First-principles data

Compound; Space group; Theory; Share of the lattice thermal conductivity that is tunnelling between modes at 300 K by the Boltzmann equation in r2SCAN [%]; Ratio of the lattice thermal conductivity in r2SCAN at 300 K in the best direction to that in the worst; Lattice thermal conductivity in r2SCAN at 300 K in the worst direction [W/(m K)]; Mean width of the phonons, as a share of their frequency, in r2SCAN at 300 K [%]; Mean lattice thermal conductivity at 300 K by the Boltzmann equation in r2SCAN [W/(m K)]
CuBe₂GaS₄; I-42m; Boltzmann equation in r²SCAN; 0.74; 1.21; 17.55; 0.8; 20.05